Computed values

Crystal, Case, Method, d(H–P) at the TS (bond formed) [Å], d(C–H) at the TS (bond cleaved) [Å], "Transition-state interatomic distance of the As–C bond broken in the reaction, smaller of two values [Å]", TS bond length of the longer of the two As–C bonds that are cleaved [Å], Lower-bound estimate of the transition structure's imaginary frequency [cm^-1]
otherwise clean GaP(110), "reaction AsHC(CH3)3* → AsH* + H* + CH2C(CH3)2(g) (β-hydride elimination; the group's β H atom goes to a surface P atom that is bonded to its site) at two bonded surface atoms (Ga-AsHC(CH3)3 and P-H), 1.25 nm² cell", r²SCAN+rVV10, 1.75, 1.33, 3.49, 4.17, 813